Calculated properties

| crystal | space group | system | functional | remark | result |
|---|---|---|---|---|---|
| the reaction Ru(C2H5)Cp(CO)2* → Ru(CH3CH)Cp(CO)2* + H* on Ru(0001) precovered with 7.5 NH per nm² | - | 1.59 nm² cell | rev-vdW-DF2 | this method missed its lab check on clean surfaces' barriers; the layer has a lower arrangement that the search missed; only an estimate, as no saddle converged | activation barrier from the adsorbed reactant 0.63 eV; energy of the transition state relative to the gas-phase reactant -1.36 eV; energy of the transition state less that on the clean surface, both relative to the gas 1.17 eV |
| tetragonal perovskite BaTiO<sub>3</sub> | - | Ba-site Pb | r²SCAN with HSE06 band edges | the perfect host is probably unstable at 0 K; a further charge may be stable | only stable charge 0.00 e |
| V_O–2F complex near the a-HfO<sub>2</sub>/monolayer WS<sub>2</sub> interface | - | d<sub>int</sub> = 1.1 Å (in a-HfO<sub>2</sub>, from interface #1) | HISS | one site in one model; the defect moves or rebonds away from this site; a lower structure may be missing; not checked against measurements | binding energy (positive if bound) relative to 2 free F atoms (Fermi level at the VBM of monolayer WS2) 6.24 eV; binding energy (positive if bound) relative to 2 free F atoms (Fermi level at mid-gap of monolayer WS2) 8.39 eV; binding energy (positive if bound) relative to 2 free F atoms (Fermi level at the CBM of monolayer WS2) 10.55 eV |
| 2H-phase MoSe<sub>2</sub> (P63/mmc) with 4.17% Mn-for-Mo substitution (dopant concentration 6.7×10²⁰ cm⁻³) | - | bulk van der Waals crystal, ordered neutral dopants, lattice fixed at undoped-host r2SCAN+rVV10 values, mm2 (C2v) site, without spin-orbit coupling | TASK on r²SCAN+rVV10 geometries | not checked against measurements; another form is close in energy, and other methods may prefer it; the valence band edge is ill-defined | calculated mean energy of the second-lowest majority-spin impurity band in the gap (above the valence band edge) 0.73 eV; calculated bottom of the second-lowest majority-spin impurity band in the gap (above the valence band edge) 0.59 eV; calculated top of the second-lowest majority-spin impurity band in the gap (above the valence band edge) 0.85 eV; filling of the second-lowest majority-spin impurity band in the gap 0.0 %; share on Mn of the second-lowest majority-spin impurity band in the gap 21 %; share on Mn's neighbors of the second-lowest majority-spin impurity band in the gap 31 % |
| amorphous indium gallium zinc oxide with an atomic ratio of In:Ga:Zn = 1:3:6 | - | In atom (bonded to 5 O; 2.79 Å from the defect) at interstitial H (charge -1; as H on metal; nearest metals Zn at 1.7 Å, Ga at 1.9 Å, Ga at 2.8 Å, In at 2.8 Å and Zn at 2.9 Å) | r²SCAN | not checked against measurements; a learned potential made the glass; usually not the lowest form at this charge; without the cell's charged background, about 0.2 eV higher per unit of positive charge; with the core hole its sign may differ | initial-state In 1s binding-energy shift (relative to its element's mean in the defect-free film) -0.09 eV; initial-state In 1s binding-energy shift (relative to the same atom without the defect) 0.14 eV |
| TiN | Fm-3m, cubic | vacancy-assisted Cd migration, N-site substitutional–vacancy pair, vacancy also on the N site | optB86b-vdW on r²SCAN geometries | not checked against measurements; activation energies built on it missed their lab check | migration barrier (in all three dimensions) 3.25 eV; top of the highest hop in which the guest moves (above the lowest guest-vacancy pair) 1.74 eV |
| wurtzite ZnO doped with 50% Ca on the cation sites | - | single-domain, fully relaxed Zn<sub>24</sub>Ca<sub>24</sub>O<sub>48</sub> supercell, one special quasi-random structure | HSE06 | not checked against measurements | piezoelectric constant e33 2.41 C/m²; piezoelectric constant e31 -0.56 C/m²; piezoelectric constant e15 -0.22 C/m²; piezoelectric constant e31,f of a clamped film -2.98 C/m² |
| bare monoclinic HfO2(001) | - | ordered monolayer of the sulfonic acid C6H6O3S (R-SO3H → RSO3* + H*, R = phenyl, H* on a surface anion), 3.79 molecules per nm², 2 per cell | rev-vdW-DF2 | - | mean number of bonds to the surface 3 per molecule; mean bond length from the molecule's O to the surface's Hf 2.37 Å |
| amorphous In-Ga oxide (In:Ga = 2:1) | - | Ga atom (bonded to 6 O at 1.87 to 2.15 Å), defect-free, quenched sample 4 | LAK on r²SCAN geometries | such values missed their lab check; a learned potential made the glass | quadrupole coupling C_Q of ⁷¹Ga -13.0 MHz |
| amorphous indium gallium zinc oxide with an atomic ratio of In:Ga:Zn = 2:3:1 | - | O atom (bonded to 2 In, 1 Ga and 1 Zn; 3.10 Å from the defect) at an O vacancy (charge +2; the missing O was bonded to 2 In and 2 Ga; nearest metals Ga at 2.4 Å, In at 2.5 Å, Ga at 2.6 Å, In at 2.9 Å and In at 3.6 Å) | r²SCAN | such values missed their lab check; a learned potential made the glass | quadrupole coupling C_Q of ¹⁷O -2.64 MHz; field-gradient asymmetry η 0.73 |
| Si0.5Ge0.5(100)-(2×1), with one F on each dimer atom | - | etch step (*Ge)(*Si)(*SiF)GeF + F(g) → (*Ge)(*Si)GeF2 + *SiF• (F• breaking the Ge-Si dimer bond, from the Ge side), at a site where one Ge atom starts bonded to F at 1.74, Si at 2.40, Si at 2.47, Ge at 2.44 Å, 1.22 nm² cell | r²SCAN+rVV10 | this method missed its lab check on barriers; a barrierless path may exist; a lower path may exist; any barrier to the etchant's arrival is left out; its electronic state is in doubt; one random arrangement of the alloy; semilocal DFT tends to lower or remove radicals' barriers; the saddle covers only a later part of the step; the saddle covers only part of the step | reverse barrier 0.45 eV |
| single Cu adatom on a 1-ML pseudomorphic Ru overlayer on Pt(111) | - | - | transition-state theory on RPBE with PBEsol's prefactor | not checked against measurements; the added element's arrangement is assumed; only a scale, as the barrier is under 3 kT | rate per path of hopping in the easiest direction (400 °C) 1.8e+11 s⁻¹ |
| HfZrO<sub>4</sub> | Pc, monoclinic | defect pair of Hf-site Y and O-site N, polar orthorhombic phase, Hf and Zr in alternate (001) planes, charge +3, spin 1/2, on the O site with 2 Hf and 1 Zr at a mean 2.11 Å, about C1 symmetry, nucleus: O with 2 Zr at 2.02 to 2.20 Å and 1 Hf at 2.13 Å, 3.25 Å from the atom with the most spin | r²SCAN on HSE06 geometries | - | quadrupole coupling eQVzz/h of ¹⁷O 1.42 MHz; net spin on the atom (in its Voronoi cell) 0.010 electrons |
| Al | Fm-3m | dissolved Cd | r²SCAN | this method missed its lab check on differences between solutes | equilibrium activation energy of diffusion by vacancies, from its most stable site 1.34 eV |
| amorphous In-Ga-Zn oxide (In:Ga:Zn = 1:4:1) | - | O atom (bonded to 2 Ga and 1 Zn; 3.65 Å from the defect) at interstitial H (charge -1; as a hydroxyl; nearest metals Zn at 2.7 Å, In at 2.7 Å, In at 3.1 Å, Zn at 3.2 Å and Ga at 3.3 Å) | r²SCAN | not checked against measurements; a learned potential made the glass; metals trap two of the electrons, and in HSE06 such forms are almost never as stable as charge +1; without the cell's charged background, about 0.2 eV higher per unit of positive charge; with the core hole its sign may differ | initial-state O 1s binding-energy shift (relative to its element's mean in the defect-free film) -0.25 eV; initial-state O 1s binding-energy shift (relative to the same atom without the defect) 0.05 eV |
| V_N–H complex near the Si(001)/Si<sub>3</sub>N<sub>4</sub> interface | - | d<sub>int</sub> = 0.3 Å (in a-Si<sub>3</sub>N<sub>4</sub>, from interface #1) | r²SCAN | one site in one model; the defect moves or rebonds away from this site; includes a wider rearrangement of the stack; not checked against measurements | binding energy (positive if bound) relative to a free H atom (charge +1 before and after) 1.47 eV |
| 4H-SiC | - | defect pair of Si-site vanadium and C-site F, 4H polytype, charge +2, spin 1, on the hexagonal site of C and the quasi-cubic site of Si, about C1 symmetry, nucleus: F with 1 Si at 1.86 Å and 1 V at 2.06 Å, part of the defect, 2.06 Å from the atom with the most spin | PBEsol on HSE06 geometries | in a test radical the isotropic part was over 25% off the all-electron value | isotropic ¹⁹F hyperfine coupling a 60.2 MHz; axial ¹⁹F hyperfine coupling b (A∥ = a + 2b) -12.1 MHz |
| Si–C bond cleavage in the low-k organosilicate cluster model Si(OSiH<sub>3</sub>)(OH)<sub>2</sub>–CH<sub>3</sub> by two HF molecules in aqueous solution | - | associative mechanism, 3 additional explicit waters, preformed etchant complex at 1 mol/L | ωB97M-V/SMD//B3LYP-D4 | this method missed its lab check | Gibbs energy of the reactant complex relative to the separated reactants (25 °C) 24.3 kJ/mol; Gibbs energy of the first transition state relative to the separated reactants (Si-F forms and 2 H transfers, 25 °C) 74.2 kJ/mol; Gibbs energy of the intermediate relative to the separated reactants (adduct, 25 °C) 54.6 kJ/mol; Gibbs energy of the second transition state relative to the separated reactants (Si-C breaks and 2 H transfers, 25 °C) 170.9 kJ/mol; Gibbs energy of the product complex relative to the separated reactants (25 °C) -85.5 kJ/mol |
| alpha-cristobalite SiO<sub>2</sub> (101) surface, single silanol coverage 4.9 /nm² | - | reaction O-Fe(C5H5)* + H2 → O-FeH* + CpH (co-reactant's ligand exchange; following O-H* + FeCp2 → O-Fe(C5H5)* + CpH; the grafted Fe is bonded to one O and one OH of the surface), surface supercell of 1.63 nm² | transition-state theory on ωB97M-V//r²SCAN+rVV10 | r2SCAN+rVV10 missed its lab check on barriers | log10 of the rate of crossing the barrier in s⁻¹ (from the gas at 1 Torr, per free site, 100 °C) -14.8; log10 of the rate of crossing the barrier in s⁻¹ (from the gas at 1 Torr, per free site, 200 °C) -10.9; log10 of the rate of crossing the barrier in s⁻¹ (from the gas at 1 Torr, per free site, 300 °C) -8.3; log10 of the rate of crossing the barrier in s⁻¹ (from the gas at 1 Torr, per free site, 400 °C) -6.6 |
| gas-phase dissociation BCpMe2 → BCpMe + CH3 | - | - | r²SCAN-D4//ωB97X-D3(BJ) | not checked against measurements | bond dissociation energy at 0 K 3.71 eV |
| clean Ge(001)-(2×1) apart from the reaction site | - | reaction H* + H* → H2(g) (recombinative desorption) at facing atoms of two dimer rows (Ge-H and Ge-H), surface supercell of 2.56 nm² | transition-state theory on RPBE//r²SCAN+rVV10 | r2SCAN+rVV10 missed its lab check on barriers | log10 of the rate constant of crossing the barrier in s⁻¹ (300 °C) 0.8; log10 of the rate constant of crossing the barrier in s⁻¹ (400 °C) 2.7; log10 of the rate constant of crossing the barrier in s⁻¹ (500 °C) 4.1 |
| indium gallium oxide (amorphous, 1 In per 5 Ga) | - | O atom (bonded to 3 Ga; 2.96 Å from the defect) at an O vacancy with one H 4.1 Å away (charge +1; as H on metal; the missing O was bonded to 3 Ga; the metals nearest to the vacant site are Ga at 2.2 Å, Ga at 2.6 Å, Ga at 2.9 Å, Ga at 3.1 Å and Ga at 3.1 Å) | r²SCAN | not checked against measurements; a learned potential made the glass; without the cell's charged background, about 0.2 eV higher per unit of positive charge; with the core hole its sign may differ | initial-state O 1s binding-energy shift (relative to its element's mean in the defect-free film) 0.26 eV; initial-state O 1s binding-energy shift (relative to the same atom without the defect) 0.15 eV |
| HCl* + O* → OH* + Cl* on the Si-terminated PtSi(011) surface (b < a < c) | - | - | harmonic transition-state theory on r²SCAN+rVV10//rev-vdW-DF2 | the same calculation in rev-vdW-DF2 missed its lab check on barriers; the surface itself rearranges | log10 of the forward rate constant in s⁻¹ (200 °C, per site at unit coverages) 8.7; log10 of the forward rate constant in s⁻¹ (300 °C, per site at unit coverages) 9.3; log10 of the forward rate constant in s⁻¹ (400 °C, per site at unit coverages) 9.6; log10 of the backward rate constant in s⁻¹ (300 °C, per site at unit coverages) -12.8 |
| C-substituted o-Hf<sub>0.5</sub>Zr<sub>0.5</sub>O<sub>2</sub> (Pca2₁, polar) with C on 1.56% of anion sites and compensating vacancies on 1.56% of O sites | - | zero stress, single Hf<sub>16</sub>Zr<sub>16</sub>CO<sub>62</sub> SQS, homogeneous polarization switching via Pbcm, O ions crossing the cation planes | r²SCAN+rVV10 | - | volume per cation site (at the transition state) 32.94 Å³; calculated band gap (at the transition state) 2.06 eV |
| β-Ga<sub>2</sub>O<sub>3</sub> | - | interstitial Fe atom, q = +3, S = 5/2, without phonon–carrier scattering, orientational average | r²SCAN + T-matrix and Boltzmann transport | this method missed its lab check on dopants that give free carriers; the defect's scattering is probably a little low; leaves out scattering by the defect's spin or reorientation | lattice thermal conductivity at 300 K (1e17 defects/cm³) 18.7 W/(m K); lattice thermal conductivity at 300 K (1e18 defects/cm³) 18.6 W/(m K); lattice thermal conductivity at 300 K (1e19 defects/cm³) 17.3 W/(m K); lattice thermal conductivity at 300 K (1e20 defects/cm³) 12.0 W/(m K); lattice thermal conductivity at 300 K (1e21 defects/cm³) 5.72 W/(m K) |
| gas-phase reaction ZrCl<sub>4</sub> + CH<sub>3</sub>CH<sub>2</sub>OH → Zr(CH<sub>3</sub>CH<sub>2</sub>O)Cl<sub>3</sub> + HCl | - | - | ωB97M-V//ωB97X-D3(BJ) | - | Eckart tunneling factor at the highest transition state (100 °C) 1; Eckart tunneling factor at the highest transition state (200 °C) 1; Eckart tunneling factor at the highest transition state (300 °C) 1; Eckart tunneling factor at the highest transition state (400 °C) 1 |
| hydroxylated monoclinic ZrO2(001), with 7.5 bridging OH per nm², after replacing 3.7 OH per nm² by Cl | - | 1.07 nm² cell | r²SCAN+rVV10 | - | shift of the vacuum level from the unmodified surface (against the potential deep in the slab) 0.84 eV |
| B4 ZnO | - | O-site N, defect conc. 1E20/cm3, q = +1, 2 unpaired e⁻, excl. free-carrier scattering | PBEsol (partly with r²SCAN force constants) + T-matrix and Boltzmann transport | the same calculation in r2SCAN missed its lab check on dopants that give free carriers; the defect's scattering is probably a little low; leaves out scattering by the defect's spin or reorientation; from a small supercell, whose images affect the defect strongly; sensitive to a small gap between the defect's levels | lattice thermal conductivity at 300 K (perpendicular to c) 33.4 W/(m K); lattice thermal conductivity at 300 K (along c) 37.0 W/(m K) |
| hexagonal La<sub>2</sub>O<sub>3</sub>(0001) with 7.5 HBr nm⁻² adsorbed on the initially clean surface | - | cell area 1.20 nm² | r²SCAN+rVV10 | a rebuilt layer, which a real surface needn't reach | mean Bader charge before the modification (surface O bonded to 1 H of the added atoms) -1.39 e; mean Bader charge after the modification (surface O bonded to 1 H of the added atoms) -1.34 e; mean length of the intact back bonds to La before the modification (surface O bonded to 1 H of the added atoms) 2.468 Å; mean length of the intact back bonds to La after the modification (surface O bonded to 1 H of the added atoms) 2.554 Å |
| NbSi<sub>2</sub> | P6<sub>2</sub>22, hexagonal | vacancy-assisted Os migration, Nb-site substitutional–vacancy pair, vacancy also on the Nb site | RPBE on r²SCAN geometries | the same calculation in r2SCAN missed its lab check; an upper bound | activation energy of diffusion at a fixed vacancy concentration 4.55 eV |
| MoN | Pnma, orthorhombic | P trapped at a vacancy of Mo, P coordinated by 3 N | r²SCAN | not checked against measurements; the small cell strains the interstitial, raising its energy | binding energy of interstitial P to the vacancy (positive if they attract, without zero-point energy) 1.89 eV; binding energy of interstitial P to the vacancy (positive if they attract, with zero-point energy) 1.91 eV |
| β phase of the clean GaAs(001)-c(4×4) surface | - | neutral Si atom on As's site, surface supercell of 1.28 nm² | rev-vdW-DF2//r²SCAN+rVV10 | r2SCAN+rVV10 missed its lab check | segregation energy from the eighth atomic layer to the top atomic layer (negative if favourable) -0.41 eV; segregation energy from the eighth atomic layer to the second atomic layer (a fourfold site next to two anions) (negative if favourable) -0.41 eV; segregation energy from the eighth atomic layer to the second atomic layer (a threefold site next to one anion) (negative if favourable) 0.04 eV; segregation energy from the eighth atomic layer to the fourth atomic layer (negative if favourable) 0.14 eV; segregation energy from the eighth atomic layer to the sixth atomic layer (negative if favourable) 0.06 eV |